At the HSE12s level, the (0 1 0) Zn₆Ni₅Ir surface in Cmmm (6.1 Å slab) shows an E_vac − E_F of 4.48 eV.

At the HSE12s level, the (0 0 1) AgScSe₂ surface in P2₁2₁2₁ (6.5 Å slab) shows a calculated electronic band gap of 2.88 eV.